DFT results

amorphous multicomponent oxide with In, Ga and Zn cations in a mole ratio of 2:1:1, O atom (bonded to 1 In and 2 Ga at 1.83 to 2.27 Å), no defects, quench #5 by HSE06 on r²SCAN geometries (remark: such values missed their lab check; a learned potential made the glass) -> oxygen-17 quadrupolar coupling C_Q 4.33 MHz
cubic TiN [Fm3̄m], migration of the lithium interstitial by RPBE on r²SCAN geometries (remark: not checked against measurements) -> Em (3D) 1.50 eV, solution energy at the highest saddle point, relative to bulk Li 5.52 eV
the reaction AlH2(acac)* → AlH2* + acac* on Al-terminated θ-CuAl2(001), acac: acetylacetonate by r²SCAN+rVV10//rev-vdW-DF2 (remark: the same calculation in rev-vdW-DF2 missed its lab check; the surface itself rearranges; DFT didn't follow the whole path) -> barrier height from the adsorbed reactant to the transition state 1.09 eV
clean (110) surface of tungsten, reaction [C8H17O3P]H* + HfCp(NMe2)3 → [C8H17O3P]Hf(C5H5)(NMe2)2* + HNMe2 (HfCp(NMe2)3 = (cyclopentadienyl)tris(dimethylamido)hafnium) at a full inhibitor layer of octylphosphonic acid (bound by OctPO3H2 → PC8H18O3* + ½ H2; 5.4 per nm²), less one molecule per cell,, 1.48 nm² slab cell, gas phase at 10 Pa by transition-state theory on optB88-vdW//r²SCAN+rVV10 (remark: not checked against measurements; from a constrained structure, not a true saddle; the reference layer relaxed to a lower form; with estimated vibrations) -> activation energy for reaction out of the adsorbed state from the Arrhenius equation at 250 °C 7.31 eV, decadic logarithm of the rate coefficient in s⁻¹ for reaction out of the adsorbed state at 250 °C -62.2, log10 of the reactive uptake coefficient at 250 °C -73.6
amorphous SiO₂ with 4.1×10¹⁴ OH/cm², reaction CCTBA → Co2(CO)5(C6H10)* + CO (CCTBA = dicobalt hexacarbonyl tert-butylacetylene), 1.45 nm² surface unit cell by ωB97M-V//r²SCAN+rVV10 (remark: not checked against measurements; its electronic state is in doubt; one patch of a glass that a learned potential made; the slab has a lower form) -> adsorbed-product state energy with respect to the isolated reactants 0.13 eV, net reaction energy with reactants and products at infinite separation 0.40 eV, byproduct desorption energy, E_des 0.27 eV
otherwise Cl-covered Si(001)-2×1 with rebonded SB steps, reaction Cl* + H* → HCl(g) (recombinative desorption) at two neighbouring rebonded atoms at a step's foot (Si-Cl and Ge-H), 4.73 nm² cell by transition-state theory on HSE06-D3(BJ)//r²SCAN+rVV10 (remark: r2SCAN+rVV10 missed its lab check on barriers; the products lie above the transition state; the saddle may be that of another motion) -> lg(k/s⁻¹) at 400 °C -3.4, lg(k/s⁻¹) at 600 °C 0.6, lg(k/s⁻¹) at 800 °C 3.2, lg(k/s⁻¹) at 1000 °C 5.0
fluorinated α-Al₂O₃(0001) (15.3 bridging F/nm²), N atom (in NH; bonded to H, and to F and 2 Al of the surface) of reacted NH (turned into FHN (with F from the slab, on Al)), adsorbed at a surface density of 0.73 × 10¹⁴ per cm² by r²SCAN on r²SCAN+rVV10 geometries (remark: other products may be lower) -> initial-state Bader charge of N (no core hole) -0.92 e, q_Bader(N) with the core hole (hole charge included) -0.78 e, Bader electrons gained by the adsorbate upon core-hole creation (overestimates the charge transfer) 0.59
reaction ScCl* + H* → Sc* + HCl* on Sc/Si-terminated ScSi(010) (axes c < a < b) by harmonic transition-state theory on rev-vdW-DF2 (remark: this method missed its lab check on barriers; the program warned about an electronic state; freeing the products takes more than this barrier; probably too high; only an estimate, as no saddle converged; a reactant or product has no intact minimum) -> log10 of the forward rate coefficient in s⁻¹ per surface site at 200 °C, for unit coverages of the reactants -17.0, log10 of the forward rate coefficient in s⁻¹ per surface site at 300 °C, for unit coverages of the reactants -11.5, log10 of the forward rate coefficient in s⁻¹ per surface site at 400 °C, for unit coverages of the reactants -7.6
low-density amorphous InGaZnO₄ (4.75 g/cm³), O atom (bonded to 1 In, 1 Ga and 2 Zn; 2.89 Å from the defect) at interstitial H (charge -1; as a hydroxyl; nearest metals Ga at 2.5 Å, Zn at 2.5 Å, Ga at 2.9 Å, Zn at 2.9 Å and Zn at 3.2 Å) by LAK on r²SCAN geometries (remark: such values missed their lab check; a learned potential made the glass; metals trap two of the electrons, and in HSE06 such forms are almost never as stable as charge +1; includes a lasting rearrangement of the glass) -> oxygen-17 quadrupolar coupling C_Q -2.64 MHz
gaseous InCl(AsH3), name: (arsine)chloroindium by ωB97M-V//ωB97X-D3(BJ) (remark: not checked against measurements) -> vertical IE 8.95 eV, AIE 8.36 eV, vertical electron affinity EA_v 0.31 eV, adiabatic electron affinity (AEA) 0.43 eV, E(neutral) − E(anion) at the anion's equilibrium geometry 0.54 eV
the reactant complex of the gas-phase reaction MoOF4 + Si(OH)(OSiH3)3 → MoO(OH)F3 + SiF(OSiH3)3, singlet; second reactant: a molecular model of a lone silanol; surface modeled: silica by PBE0-D3(BJ)//ωB97X-D3(BJ) (remark: not checked against measurements) -> enthalpy relative to the separated reactants at 298 K -69.5 kJ/mol
wurtzite AlN [P63mc], interstitial K by r²SCAN (remark: this charge state isn't settled; may be far off, from a poor partition) -> Bader charge of the K atom in charge state +1 0.59 e, Bader charge of the K atom in charge state -1 0.57 e
single Mo atom on freestanding pristine monolayer TiS₂ in the 1T phase, at the saddle point for penetration through the sheet by r²SCAN+rVV10 -> atom-to-midplane distance of the sheet 0.33 Å, Bader charge of Mo 1.08 e, Hirshfeld spin population of Mo, N↑ − N↓ 0.76 μ_B, net spin magnetization 0.02 μ_B, nearest-neighbor Mo–S distance 2.28 Å, nearest-neighbor Mo–Ti distance 2.60 Å
B-doped wurtzite GaN with B on 8.33% of cation sites, (0001) film, -3% epitaxial strain, one Ga₄₄B₄N₄₈ SQS supercell by r²SCAN+rVV10 (remark: not checked against measurements) -> a 3.031 Å, cell length c 5.171 Å
reaction Si(CH3)(N(C(CH3)(NCH(CH3)2))(CH(CH3)2))* → SiN(C(CH3)(NCH(CH3)2))(CH(CH3)2)* + CH3* on Cu(111) by harmonic transition-state theory on optB88-vdW//rev-vdW-DF2 (remark: the same calculation in rev-vdW-DF2 missed its lab check on barriers) -> log10 of the forward rate constant in s⁻¹ at 200 °C -1.0, log10 of the forward rate constant in s⁻¹ at 300 °C 1.4, log10 of the forward rate constant in s⁻¹ at 400 °C 3.1, log10 of the site-normalized backward rate constant in s⁻¹ at unit coverages, 300 °C 8.1
cubic Al [Fm3̄m], cleavage through a sheet of Li on Al sites in the (111) plane, Γ_Li = 3.63 nm⁻² (1 per 4 primitive 2D cells), cell charge q = 0, cleaved between atomic planes spaced by 2.30 Å by r²SCAN (remark: not checked against measurements) -> change in work of separation per Li solute atom vs. the undoped crystal, without surface relaxation -0.23 eV, σ_max of the rigid traction–separation curve 12.6 GPa, relative shift of the maximum traction from the pure-crystal value -7.5 %